{"formula": "SnCdS2", "sg": "P3m1, No. 156", "case": "in the SnHgS2 lattice", "xc": "PBEsol", "D(E) averaged from about 0.2 eV below to about 0.2 eV above EF [states/eV per atom]": 0.204}
{"formula": "KCN (potassium cyanide)", "sg": "Pmmn, No. 59", "case": "shear strain of +2.25% between the [001] and [100] directions", "xc": "LDA", "E_strain [meV atom⁻¹]": 0.113, "τ_shear [GPa]": 0.085}
{"formula": "Ca2AlTaO6", "sg": "Fm-3m, No. 225", "xc": "RPA@r²SCAN", "heat of formation [eV/atom]": -3.32}
{"formula": "Y2Cu3Ga", "sg": "Cm, No. 8", "xc": "HSE06", "D(E) averaged from about 0.2 eV below to about 0.2 eV above EF [states/eV per atom]": 0.518}
{"formula": "InGa3Al3P7", "sg": "R3m, No. 160", "xc": "PBEsol", "hole effective mass mh* harmonically averaged over directions [m_0]": 0.342, "shear modulus (VRH average) [GPa]": 45.76, "aggregate Young's modulus Y (VRH) [GPa]": 115.8, "elastic modulus C11 [GPa]": 150.9, "elastic modulus C12 [GPa]": 51.43}
{"formula": "VWSi2C4", "sg": "P3m1, No. 156", "xc": "PBEsol+DMFT", "maximum dynamically screened moment of a d shell in the paramagnetic state [μ_B]": 0.105, "largest unscreened (instantaneous) d-shell local moment [μ_B]": 1.674, "quasi-particle mass in units of the bare band mass": 1.052}
{"formula": "NaGaAs", "sg": "C2/m, No. 12", "case": "at 6 gigapascals", "xc": "PET-MAD-S 1.6 (machine-learned potential)", "lowest optical phonon frequency at Γ (imaginary shown as negative) [cm⁻¹]": 89.40}
{"formula": "BaMg3La2", "sg": "P4/mmm, No. 123", "xc": "HSE06", "lowest optical phonon frequency at Γ (imaginary shown as negative) [cm⁻¹]": 56.40}